Relaxed structures from a DFT study of interstitial H near the interface of HfO2/SiO2 on Si(110)

They can include metastable forms and reference structures, such as a clean host or a free molecule. Learned potentials proposed many of the starting structures, and made any amorphous part.

A periodic cell (H5Hf34O130Si122, net moment 1 μB), relaxed in r2SCAN:
291
Lattice="10.8885 0 0 0 11.549 0 -0.6497 0.8591 35.8661" pbc="T T T"
Si 2.405 5.881 0.158
Si 6.715 8.013 0.247
Si 2.546 9.896 0.243
Si 6.762 3.994 0.328
Si 8.021 6.034 0.257
Si 1.183 7.94 0.304
Si 7.912 10.071 0.339
Si 6.505 0.41 0.525
Si 8.107 2.085 0.508
Si 2.59 2.17 0.462
Si 1.107 3.973 0.527
Si 1.237 0.262 0.555
Si 3.931 6.006 2.068
Si 5.308 7.953 2.17
Si 3.889 9.847 2.219
Si 5.361 4.112 2.259
Si 9.336 6.022 2.256
Si 10.727 7.957 2.27
Si 9.335 9.896 2.268
Si 5.186 0.25 2.402
Si 9.437 2.142 2.414
Si 3.938 2.225 2.367
Si 10.696 4.099 2.434
Si 10.77 0.215 2.45
Si 2.598 6.038 4.102
Si 6.62 7.946 4.149
Si 6.643 0.236 4.246
Si 6.663 4.122 4.217
Si 8.01 6.047 4.195
Si 1.194 7.943 4.197
Si 2.571 9.849 4.197
Si 7.999 9.86 4.21
Si 1.25 0.241 4.31
Si 2.549 2.211 4.26
Si 7.989 2.17 4.26
Si 1.211 4.141 4.292
Si 5.291 4.12 6.129
Si 3.92 6.04 6.084
Si 9.362 6.049 6.125
Si 5.285 7.956 6.085
Si 10.744 7.955 6.138
Si 3.936 9.876 6.13
Si 9.37 9.877 6.141
Si 5.287 0.259 6.157
Si 10.729 0.258 6.176
Si 3.938 2.193 6.152
Si 9.37 2.19 6.187
Si 10.728 4.129 6.206
Si 7.99 6.055 8.029
Si 6.628 7.978 8.007
Si 1.219 0.263 8.065
Si 6.64 0.271 8.081
Si 2.578 2.192 8.073
Si 8.014 2.197 8.129
Si 1.216 4.113 8.123
Si 6.646 4.117 8.056
Si 2.579 6.038 8.053
Si 1.225 7.973 8.053
Si 2.579 9.893 8.071
Si 7.997 9.889 8.066
Si -0.177 0.253 9.937
Si 9.423 6.063 9.885
Si 5.266 7.998 9.921
Si 5.274 0.267 9.998
Si 3.909 2.201 10.015
Si -0.155 4.14 10.05
Si 5.3 4.109 9.988
Si 3.958 6.044 9.987
Si -0.143 7.994 9.96
Si 3.887 9.914 10.048
Si 9.351 9.896 9.999
Si 9.4 2.186 10.065
Si 6.721 7.955 11.741
Si 2.403 2.245 11.846
Si 6.824 4.101 11.794
Si 8.074 6.062 11.755
Si 1.089 0.301 11.874
Si 2.615 6.079 11.934
Si 1.23 7.956 11.869
Si 6.643 11.823 11.902
Si 8.053 2.141 12.013
Si 1.171 4.215 12.009
Si 2.491 9.93 12.009
Si 8.054 9.9 11.983
Si 5.373 4.129 13.544
Si 3.835 2.376 13.623
Si 5.404 7.983 13.632
Si 5.1 0.434 13.66
Si 9.281 6.094 13.733
Si -0.214 0.423 13.828
Si 4.068 6.032 13.794
Si -0.085 7.864 13.781
Si 4.106 9.891 13.754
Si -0.218 4.25 13.948
Si 9.511 9.826 13.925
Si 8.885 1.893 14.253
O 1.025 0.734 14.918
H 8.931 3.23 14.925
H 8.348 6.15 14.893
O 6.414 8.197 14.907
H 5.728 0.67 14.959
O 3.281 2.84 15.141
O 5.636 4.002 15.219
O 0.841 7.623 15.168
O 3.51 5.529 15.302
O 8.699 9.444 15.321
O 7.969 1.079 15.363
O 3.884 9.553 15.368
O 0.359 4.361 15.513
Si 4.107 4.082 15.861
Si 7.236 9.108 15.944
O 0.594 10.032 16
O 6.586 10.568 16.239
Si 1.235 11.482 16.29
Si 0.967 8.538 16.487
Si 7.392 11.907 16.69
O 2.753 11.319 16.806
Si 3.462 9.857 16.878
Si -0.028 4.468 17.072
O 2.414 8.638 17.205
O 9.474 5.283 17.345
O 7.227 8.301 17.325
O 0.421 0.556 17.511
O 4.041 3.941 17.451
O 6.379 1.278 17.58
O -0.092 8.133 17.619
O -0.288 3.003 17.701
O 8.616 11.495 17.672
O 1.121 5.21 17.945
O 4.512 9.886 18.109
Si 0.465 1.829 18.483
O 7.099 5.795 18.64
Si 8.693 5.681 18.684
O 1.942 2.216 19.034
Si 6.465 1.728 19.141
O 9.025 7.262 19.139
Hf 6.883 7.865 19.184
Si 10.49 8.009 19.183
O 7.282 3.09 19.31
Hf 3.65 3.684 19.366
Hf 9.12 11.132 19.52
Si 1.277 5.536 19.552
O 4.799 7.869 19.664
Si 4.223 9.438 19.66
O -0.259 1.204 19.828
O 4.972 2.013 19.796
O 2.855 5.559 19.836
O 0.634 6.995 19.89
O 7.7 9.575 19.873
O 7.237 0.568 20.019
O 10.369 9.432 19.956
O 9.025 4.895 20.064
O 2.723 9.758 20.124
O 0.589 4.355 20.41
O 5.036 4.74 20.485
Hf 7.017 4.497 20.694
O 5.199 10.089 20.772
O 6.724 6.66 20.999
Hf 1.607 1.464 21.116
O 2.991 2.953 21.167
Hf 4.502 6.599 21.413
Hf 6.897 10.702 21.622
O 9.012 11.23 21.558
O 3.173 12.013 21.825
Hf 10.121 4.583 21.898
Hf 4.589 2.08 22.005
O 3.104 7.93 22.013
O 0.726 11.182 21.989
O 6.396 3.028 22.053
O 9.56 7.405 22.059
Hf 2.498 9.97 22.134
Hf 9.991 9.389 22.224
O 8.111 4.973 22.505
O 7.803 9.148 22.599
O 5.665 11.98 22.633
O 9.441 2.811 22.67
O 3.411 5.538 22.79
Hf 7.758 7.069 22.798
O 1.006 2.173 22.855
O 0.956 8.748 22.927
O 0.532 5.51 22.953
O 5.623 7.365 23.086
Hf 10.141 0.838 23.235
Hf 1.79 6.944 23.437
O 3.756 2.872 23.745
Hf 7.586 2.872 23.74
O 3.796 9.986 23.755
O 8.244 0.934 23.919
O 9.802 10.443 23.894
O 5.991 4.667 24.432
Hf 4.023 4.814 24.537
Hf 4.897 8.457 24.605
O 6.305 10.098 24.612
Hf 4.978 11.643 24.578
O 8.357 6.7 24.741
O 6.048 1.854 24.782
Hf 1.914 2.276 24.759
O 3.344 7.094 24.819
O 0.198 1.107 25.013
O 3.139 0.742 25.263
O 2.081 4.263 25.275
O 0.693 6.783 25.342
Hf 8.293 10.519 25.405
O 7.966 3.493 25.635
Hf 7.165 5.423 26.002
O 5.877 7.059 25.988
O 9.737 9.202 26.018
Hf 9.81 7.321 26.113
O 8.88 12.005 26.499
O 3.895 5.4 26.648
O 4.529 9.219 26.587
O 5.291 11.793 26.636
Hf 6.449 2.324 26.729
Hf 1.75 5.664 26.806
O 1.602 2.029 26.889
O 7.381 9.794 27.06
Hf -0.099 12.047 27.054
O 4.402 2.551 27.17
O 8.588 6.125 27.324
Hf 3.265 0.776 27.411
O 6.234 4.261 27.388
O 1.75 10.819 27.377
Hf 4.472 7.321 27.453
O 0.146 4.642 27.563
O 2.461 7.538 27.599
Hf 5.745 10.183 27.914
O -0.098 7.379 27.973
Hf 1.128 9.026 28.258
Hf 4.403 4.162 28.411
O -0.423 1.735 28.494
O 6.805 1.665 28.527
O 2.463 4.541 28.474
O -0.495 10.435 28.471
Hf 1.041 3.028 28.705
O 5.366 8.483 28.935
Hf 9.778 5.658 28.972
O 4.911 6.04 29.023
O 4.31 11.42 29.012
O 2.644 1.817 29.258
O 8.025 11.292 29.618
O 8.258 4.612 29.724
Si 9.485 10.62 29.811
Si 7.308 1.157 29.962
O 0.201 4.334 30.129
O 1.736 8.966 30.072
O 4.689 3.279 30.305
O 9.151 9.146 30.278
Hf 4.113 1.126 30.585
O 8.349 2.181 30.628
O 9.753 6.735 30.638
Hf 5.356 7.199 30.633
O 6.038 0.9 30.922
O -0.51 11.448 30.87
Si 8.175 3.733 31.07
O 7.223 7.492 31.061
Si 8.78 7.885 31.191
O 3.994 8.391 31.366
Si 2.399 8.476 31.485
O 0.426 2.293 31.61
Si 0.057 3.882 31.698
Si 5.191 4.032 31.705
O 4.816 5.577 31.704
O 6.789 3.892 31.877
O 1.801 7.022 31.879
Si -0.237 0.881 32.108
O 9.395 4.072 32.108
O 3.28 11.76 32.106
O 1.104 4.645 32.663
O 9.019 8.362 32.721
O 1.998 9.488 32.671
O 4.422 3.091 32.806
O 9.278 1.127 32.921
Si 2.27 11.015 33.126
O 0.842 11.761 33.092
Si 1.291 6.191 33.158
O -0.176 6.635 33.643
Si 9.595 7.706 34.059
Si 4.354 3.074 34.436
O 2.277 6.421 34.449
Si 8.972 1.186 34.497
O 2.747 10.96 34.687
O 8.146 2.526 34.91
O 2.81 3.095 34.915
O 5.118 4.429 34.927
O 8.425 6.924 34.858
H 5.162 8.856 34.922
O 8.198 11.363 34.906
O 5.034 1.71 35.003
O -0.616 8.861 34.971
O -0.494 1.308 35.216
H -0.489 4.653 35.256

A periodic cell (H5Hf34O130Si122, net moment 1 μB), relaxed in r2SCAN:
291
Lattice="10.8885 0 0 0 11.549 0 -0.6497 0.8591 35.8661" pbc="T T T"
Si 2.405 5.854 0.162
Si 6.711 7.975 0.246
Si 2.546 9.866 0.247
Si 6.76 3.961 0.326
Si 8.021 6 0.255
Si 1.184 7.911 0.312
Si 7.907 10.034 0.331
Si 6.5 0.374 0.516
Si 8.103 2.049 0.5
Si 2.587 2.136 0.454
Si 1.108 3.943 0.521
Si 1.232 0.228 0.552
Si 3.928 5.968 2.07
Si 5.306 7.914 2.171
Si 3.887 9.807 2.22
Si 5.356 4.074 2.255
Si 9.336 5.983 2.254
Si 10.725 7.918 2.274
Si 9.332 9.856 2.261
Si 5.181 0.212 2.392
Si 10.768 0.175 2.446
Si 9.438 2.103 2.4
Si 3.933 2.186 2.361
Si 10.696 4.06 2.429
Si 2.594 5.995 4.102
Si 6.619 7.902 4.148
Si 6.641 0.194 4.232
Si 7.987 2.127 4.24
Si 6.662 4.08 4.21
Si 8.009 6.004 4.193
Si 1.19 7.899 4.201
Si 2.568 9.803 4.197
Si 7.996 9.817 4.202
Si 1.248 0.195 4.304
Si 2.545 2.167 4.256
Si 1.208 4.098 4.291
Si 5.283 0.21 6.141
Si 3.937 2.148 6.147
Si 5.29 4.075 6.122
Si 3.918 5.993 6.082
Si 9.357 6.002 6.127
Si 5.286 7.905 6.086
Si 10.738 7.907 6.141
Si 3.938 9.825 6.126
Si 9.36 9.825 6.138
Si 10.723 0.207 6.165
Si 9.367 2.143 6.161
Si 10.723 4.081 6.205
Si 1.226 0.207 8.042
Si 2.574 5.986 8.049
Si 7.992 6.004 8.037
Si 6.613 7.916 8.022
Si 6.636 0.218 8.06
Si 2.574 2.144 8.064
Si 8.005 2.145 8.09
Si 1.213 4.065 8.124
Si 6.641 4.07 8.052
Si 1.222 7.922 8.055
Si 2.583 9.837 8.066
Si 7.987 9.83 8.065
Si 9.427 6.008 9.896
Si 5.244 7.921 9.942
Si -0.166 11.742 9.906
Si 9.414 2.131 9.995
Si 3.9 2.154 10.009
Si 5.291 4.059 9.984
Si 3.913 5.972 10.009
Si -0.136 7.941 9.97
Si 9.355 9.841 9.99
Si 3.888 9.858 10.048
Si 5.264 11.767 9.97
Si -0.149 4.083 10.057
Si 2.401 2.193 11.85
Si 6.82 4.041 11.781
Si 8.084 5.995 11.773
Si 6.718 7.887 11.75
Si 1.099 11.793 11.841
Si 8.081 2.074 11.918
Si 1.242 7.907 11.886
Si 6.651 11.781 11.851
Si 2.56 5.978 11.97
Si 8.036 9.841 11.959
Si 2.516 9.883 12.025
Si 1.077 4.102 12.094
Si 5.167 0.449 13.643
Si 3.837 2.35 13.624
Si 5.386 4.097 13.557
Si 5.415 7.967 13.65
Si 10.602 0.378 13.728
Si 4.062 6.006 13.795
Si 9.283 6.005 13.764
Si -0.088 7.802 13.786
Si 4.155 9.904 13.766
Si 9.486 9.771 13.891
Si 10.528 4.03 14.085
Si 8.831 2.218 14.216
H 7.841 3.314 14.513
H 5.945 0.76 14.848
O 0.883 0.776 14.865
H 8.313 6.156 14.887
O 6.419 8.239 14.921
O 3.261 2.804 15.138
O 5.6 3.988 15.239
O 0.819 7.638 15.192
O 3.477 5.502 15.289
O 8.74 9.38 15.316
O 3.97 9.57 15.384
O 8.321 1.209 15.468
O 0.345 4.308 15.581
Si 4.067 4.06 15.86
Si 7.253 9.167 15.939
O 0.558 10.069 15.971
O 6.722 10.691 16.148
Si 1.19 11.53 16.227
Si 0.946 8.589 16.486
Si 7.557 0.442 16.679
O 2.735 11.373 16.669
Si 3.453 9.924 16.852
Si -0.038 4.469 17.132
O 2.403 8.713 17.18
O 9.479 5.316 17.371
O 7.179 8.416 17.352
O 0.454 0.613 17.486
O 3.999 3.934 17.45
O 6.512 1.339 17.566
O -0.079 8.191 17.648
O 8.694 11.469 17.709
O 10.561 3.03 17.803
O 1.125 5.216 17.98
O 4.473 9.986 18.108
Si 0.477 1.841 18.506
O 7.102 5.844 18.645
Si 8.695 5.724 18.704
Si 6.516 1.761 19.141
O 1.951 2.237 19.057
O 9.028 7.308 19.141
Hf 6.881 7.904 19.199
Si 10.501 8.037 19.208
O 7.323 3.125 19.343
Hf 3.663 3.696 19.375
Si 1.283 5.549 19.583
Hf 9.145 11.138 19.563
O 4.796 7.924 19.654
Si 4.222 9.495 19.655
O -0.222 1.179 19.846
O 5.008 2.038 19.777
O 2.863 5.579 19.86
O 0.633 7.008 19.91
O 7.721 9.589 19.922
O 7.266 0.592 20.029
O 10.389 9.446 20.005
O 9.028 4.953 20.091
O 2.724 9.795 20.142
O 0.594 4.373 20.447
O 5.046 4.766 20.484
Hf 7.022 4.527 20.717
O 5.213 10.138 20.759
O 6.716 6.694 21.012
Hf 1.619 1.478 21.138
O 3.012 2.965 21.175
Hf 4.495 6.625 21.408
Hf 6.908 10.723 21.637
O 9.021 11.252 21.6
O 3.188 12.029 21.842
Hf 10.12 4.623 21.923
Hf 4.605 2.095 22.013
O 3.098 7.95 22.017
O 0.737 11.201 22.02
O 6.403 3.052 22.067
O 9.558 7.419 22.088
Hf 2.5 9.989 22.153
Hf 9.996 9.405 22.263
O 8.103 5 22.526
O 7.808 9.173 22.639
O 9.451 2.846 22.692
O 5.677 11.997 22.65
O 3.426 5.56 22.797
Hf 7.749 7.093 22.82
O 1.019 2.189 22.873
O 0.542 5.532 22.978
O 0.96 8.765 22.957
O 5.618 7.391 23.097
Hf 10.147 0.863 23.257
Hf 1.801 6.963 23.456
O 3.769 2.884 23.752
Hf 7.593 2.896 23.758
O 3.803 10.001 23.768
O 8.251 0.963 23.936
O 9.816 10.47 23.927
O 5.998 4.681 24.449
Hf 4.031 4.829 24.544
Hf 4.902 8.476 24.625
O 6.306 10.116 24.637
Hf 4.983 11.662 24.594
O 6.054 1.871 24.801
Hf 1.924 2.29 24.774
O 8.358 6.708 24.759
O 3.352 7.108 24.834
O 0.204 1.133 25.034
O 3.145 0.754 25.278
O 2.092 4.275 25.285
O 0.702 6.795 25.361
Hf 8.295 10.528 25.425
O 7.973 3.509 25.655
Hf 7.168 5.436 26.022
O 5.884 7.074 26.005
O 9.731 9.2 26.03
Hf 9.816 7.322 26.128
O 8.887 12.014 26.514
O 4.531 9.23 26.609
Hf 6.458 2.334 26.747
O 3.905 5.41 26.66
O 5.294 11.803 26.653
Hf 1.758 5.672 26.82
O 1.614 2.041 26.906
O 7.387 9.808 27.083
Hf -0.092 12.057 27.068
O 4.41 2.559 27.186
O 8.593 6.131 27.342
Hf 3.272 0.785 27.428
O 6.242 4.268 27.407
O 1.756 10.829 27.391
Hf 4.479 7.331 27.469
O 0.153 4.649 27.575
O 2.468 7.545 27.611
Hf 5.748 10.193 27.934
O -0.092 7.384 27.988
Hf 1.134 9.031 28.268
Hf 4.408 4.171 28.423
O -0.414 1.742 28.509
O 6.814 1.663 28.541
O 2.469 4.552 28.489
O -0.492 10.436 28.477
Hf 1.051 3.034 28.718
Hf 9.785 5.66 28.986
O 4.916 6.048 29.038
O 5.371 8.491 28.954
O 4.315 11.429 29.031
O 2.651 1.825 29.277
O 8.036 11.295 29.639
O 8.263 4.617 29.741
Si 9.494 10.619 29.821
Si 7.316 1.16 29.978
O 0.204 4.333 30.143
O 1.743 8.965 30.081
O 4.704 3.284 30.31
O 9.156 9.146 30.29
Hf 4.12 1.133 30.606
O 8.356 2.186 30.641
Hf 5.362 7.201 30.649
O 9.763 6.736 30.652
O 6.046 0.904 30.937
O -0.488 11.44 30.874
Si 8.181 3.736 31.085
O 7.23 7.489 31.07
Si 8.786 7.884 31.201
O 3.998 8.391 31.383
Si 2.403 8.472 31.494
O 0.428 2.288 31.623
Si 0.061 3.877 31.71
Si 5.198 4.032 31.714
O 4.821 5.576 31.719
O 6.795 3.893 31.895
O 1.808 7.015 31.883
Si -0.226 0.872 32.115
O 9.401 4.071 32.124
O 3.29 11.751 32.119
O 1.115 4.636 32.67
O 9.021 8.355 32.733
O 1.992 9.482 32.678
O 4.423 3.072 32.799
O 9.281 1.101 32.919
Si 2.276 11.005 33.136
O 0.853 11.76 33.105
Si 1.298 6.183 33.162
O -0.169 6.625 33.648
Si 9.595 7.688 34.066
Si 4.352 3.044 34.43
Si 8.964 1.153 34.493
O 2.285 6.408 34.453
O 2.754 10.938 34.696
O 8.136 2.492 34.899
O 2.808 3.059 34.908
O 5.114 4.399 34.925
O 8.426 6.895 34.856
H 5.155 8.813 34.924
O 8.189 11.328 34.895
O 5.034 1.679 34.992
O -0.623 8.839 34.987
O -0.507 1.273 35.222
H -0.49 4.627 35.251

A periodic cell (H5Hf34O130Si122, charge -1), relaxed in r2SCAN:
291
Lattice="10.8885 0 0 0 11.549 0 -0.6497 0.8591 35.8661" pbc="T T T"
Si 2.411 5.871 0.161
Si 6.718 7.995 0.247
Si 2.55 9.881 0.248
Si 6.763 3.976 0.324
Si 8.024 6.015 0.259
Si 1.187 7.926 0.31
Si 7.916 10.053 0.334
Si 1.236 0.247 0.549
Si 6.508 0.391 0.515
Si 8.111 2.067 0.492
Si 2.593 2.154 0.458
Si 1.114 3.96 0.522
Si 3.935 5.99 2.067
Si 5.313 7.936 2.17
Si 3.892 9.828 2.219
Si 5.362 4.094 2.253
Si 9.34 6.003 2.256
Si 10.73 7.938 2.272
Si 9.338 9.877 2.263
Si 5.189 0.232 2.39
Si 10.774 0.196 2.444
Si 9.443 2.124 2.391
Si 3.939 2.206 2.363
Si 10.702 4.081 2.427
Si 2.601 6.019 4.1
Si 6.626 7.926 4.149
Si 6.648 0.217 4.232
Si 7.994 2.15 4.231
Si 6.667 4.103 4.209
Si 8.015 6.027 4.195
Si 1.196 7.923 4.2
Si 2.575 9.827 4.197
Si 8.003 9.841 4.205
Si 1.253 0.219 4.305
Si 2.553 2.191 4.259
Si 1.215 4.122 4.288
Si 5.292 0.236 6.143
Si 9.374 2.17 6.15
Si 5.298 4.101 6.123
Si 3.928 6.02 6.08
Si 9.366 6.028 6.128
Si 5.295 7.933 6.088
Si 10.747 7.935 6.142
Si 3.944 9.852 6.127
Si 9.369 9.853 6.14
Si 10.732 0.235 6.17
Si 3.944 2.173 6.151
Si 10.733 4.107 6.202
Si 2.585 6.018 8.046
Si 8 6.032 8.038
Si 6.625 7.947 8.023
Si 1.232 0.236 8.055
Si 6.646 0.248 8.062
Si 2.584 2.17 8.071
Si 8.018 2.174 8.077
Si 1.226 4.096 8.119
Si 6.649 4.095 8.053
Si 1.233 7.952 8.056
Si 2.593 9.87 8.069
Si 7.999 9.861 8.069
Si 9.438 6.039 9.896
Si 5.255 7.959 9.942
Si -0.157 11.779 9.925
Si 5.288 0.25 9.985
Si 3.905 2.177 10.021
Si 9.422 2.167 9.975
Si -0.134 4.113 10.049
Si 5.295 4.087 9.987
Si 3.931 6.004 10.002
Si -0.124 7.972 9.973
Si 9.369 9.873 9.994
Si 3.902 9.894 10.051
Si 6.733 7.936 11.749
Si 6.711 0.299 11.846
Si 6.838 4.072 11.767
Si 8.082 6.038 11.765
Si 2.39 2.216 11.858
Si 8.144 2.157 11.926
Si 1.257 7.934 11.889
Si 1.073 11.819 11.892
Si 2.568 6.005 11.952
Si 2.513 9.927 12.016
Si 8.065 9.881 11.973
Si 1.082 4.139 12.091
Si 5.2 0.478 13.624
Si 3.86 2.376 13.611
Si 5.41 4.127 13.553
Si 5.406 7.989 13.64
Si 9.299 6.018 13.746
Si 4.166 9.939 13.746
Si 10.569 0.41 13.803
Si 4.069 6.02 13.779
Si -0.088 7.806 13.782
Si 9.532 9.779 13.907
Si 10.48 4.019 14.035
Si 8.923 2.139 14.21
H 7.873 3.187 14.542
H 5.956 0.776 14.847
O 0.947 0.714 14.898
H 8.326 6.198 14.863
O 6.389 8.222 14.94
O 3.286 2.82 15.133
O 5.618 4.02 15.239
O 0.841 7.612 15.183
O 3.484 5.524 15.284
O 8.727 9.382 15.314
O 3.942 9.642 15.369
O 8.315 1.169 15.512
O 0.314 4.307 15.553
Si 4.082 4.083 15.843
Si 7.248 9.153 15.93
O 0.559 10.023 16.038
O 6.682 10.659 16.165
Si 1.185 11.488 16.271
Si 0.98 8.535 16.489
Si 7.531 0.407 16.682
O 2.708 11.343 16.796
Si 3.461 9.906 16.862
Si -0.053 4.452 17.097
O 2.447 8.655 17.168
O 4.008 3.949 17.442
O 9.464 5.298 17.367
O 7.192 8.397 17.352
O 0.4 0.581 17.508
O 6.488 1.299 17.59
O -0.028 8.11 17.665
O 8.645 11.408 17.74
O 10.55 3.019 17.793
O 1.104 5.188 17.978
O 4.5 9.943 18.112
Si 0.457 1.83 18.498
Si 8.692 5.704 18.7
O 7.097 5.82 18.66
O 1.941 2.219 19.043
Si 6.513 1.732 19.15
O 9.025 7.289 19.14
Hf 6.886 7.89 19.184
Si 10.51 7.998 19.213
Hf 3.659 3.678 19.349
O 7.319 3.098 19.354
Si 1.266 5.508 19.578
Hf 9.156 11.116 19.563
O 4.796 7.893 19.66
Si 4.224 9.466 19.652
O 5.003 2.02 19.785
O -0.236 1.185 19.857
O 2.848 5.547 19.854
O 0.612 6.957 19.945
O 7.718 9.562 19.95
O 10.393 9.414 20.003
O 7.265 0.574 20.054
O 9.027 4.936 20.093
O 2.722 9.766 20.131
O 0.589 4.325 20.45
O 5.039 4.748 20.477
Hf 7.017 4.513 20.71
O 5.201 10.107 20.773
O 6.71 6.675 21.02
Hf 1.611 1.476 21.121
O 3.004 2.953 21.165
Hf 4.495 6.605 21.396
Hf 6.904 10.701 21.636
O 9.022 11.226 21.608
O 3.177 12.015 21.826
Hf 10.115 4.598 21.917
Hf 4.598 2.078 21.99
O 3.096 7.931 22.015
O 0.734 11.188 22.011
O 6.392 3.04 22.071
O 9.547 7.405 22.09
Hf 2.493 9.976 22.134
Hf 9.988 9.387 22.264
O 8.098 4.979 22.526
O 5.666 11.983 22.644
O 9.44 2.824 22.692
O 7.809 9.162 22.674
O 3.418 5.543 22.792
Hf 7.742 7.075 22.818
O 1.009 2.179 22.865
O 0.957 8.75 22.947
O 0.533 5.516 22.972
O 5.61 7.375 23.099
Hf 10.143 0.844 23.242
Hf 1.796 6.948 23.442
O 3.761 2.868 23.745
Hf 7.584 2.876 23.752
O 3.787 9.99 23.76
O 8.241 0.936 23.927
O 9.832 10.46 23.933
O 5.99 4.664 24.45
Hf 4.023 4.808 24.532
Hf 4.885 8.465 24.612
O 6.283 10.108 24.635
Hf 4.963 11.653 24.579
O 6.049 1.853 24.801
Hf 1.912 2.281 24.76
O 8.353 6.673 24.757
O 3.339 7.094 24.833
O 0.194 1.13 25.026
O 3.125 0.744 25.269
O 2.084 4.265 25.277
O 0.694 6.784 25.357
Hf 8.28 10.523 25.399
O 7.963 3.49 25.652
Hf 7.158 5.42 26.018
O 5.879 7.064 26
O 9.688 9.173 26.015
Hf 9.803 7.3 26.122
O 8.881 12.002 26.499
O 4.515 9.217 26.599
O 5.263 11.793 26.643
Hf 6.448 2.319 26.742
O 3.901 5.397 26.653
Hf 1.756 5.663 26.805
O 1.605 2.038 26.899
O 7.371 9.828 27.076
Hf -0.104 12.056 27.055
O 4.402 2.551 27.184
O 8.581 6.118 27.343
Hf 3.258 0.779 27.418
O 6.24 4.25 27.412
O 1.746 10.82 27.38
Hf 4.471 7.321 27.458
O 0.146 4.651 27.568
O 2.457 7.534 27.607
Hf 5.728 10.19 27.919
O -0.11 7.388 27.988
Hf 1.127 9.024 28.262
Hf 4.401 4.165 28.418
O 6.808 1.621 28.527
O -0.428 1.744 28.496
O 2.462 4.546 28.483
O -0.498 10.436 28.466
Hf 1.042 3.03 28.709
O 5.362 8.484 28.941
Hf 9.78 5.659 28.983
O 4.913 6.041 29.029
O 4.3 11.423 29.026
O 2.639 1.823 29.273
O 8.258 4.614 29.736
O 8.039 11.279 29.66
Si 9.504 10.617 29.82
Si 7.311 1.144 29.973
O 0.199 4.331 30.136
O 1.743 8.965 30.073
O 4.699 3.28 30.306
O 9.193 9.139 30.291
Hf 4.112 1.13 30.597
O 8.346 2.181 30.627
Hf 5.362 7.202 30.636
O 9.756 6.724 30.657
O 6.038 0.897 30.931
O -0.476 11.447 30.863
O 7.23 7.507 31.05
Si 8.177 3.729 31.078
Si 8.79 7.884 31.2
O 3.998 8.389 31.371
Si 2.403 8.472 31.486
O 0.433 2.291 31.618
Si 0.06 3.878 31.705
Si 5.195 4.03 31.71
O 4.826 5.577 31.708
O 6.793 3.887 31.889
O 1.807 7.016 31.874
Si -0.223 0.874 32.111
O 9.398 4.062 32.116
O 3.288 11.751 32.112
O 1.11 4.642 32.663
O 9.012 8.358 32.731
O 1.997 9.482 32.67
O 4.419 3.081 32.797
O 9.283 1.105 32.911
Si 2.278 11.005 33.134
O 0.854 11.759 33.098
Si 1.295 6.19 33.158
O -0.174 6.633 33.632
Si 9.595 7.697 34.065
Si 4.356 3.058 34.431
O 2.282 6.421 34.445
Si 8.972 1.167 34.489
O 2.757 10.943 34.691
O 8.141 2.507 34.886
O 2.812 3.076 34.907
O 5.121 4.414 34.916
O 8.431 6.906 34.858
H 5.17 8.834 34.918
O 8.2 11.343 34.894
O 5.04 1.693 34.987
O -0.612 8.85 34.974
O -0.495 1.296 35.208
H -0.476 4.644 35.245
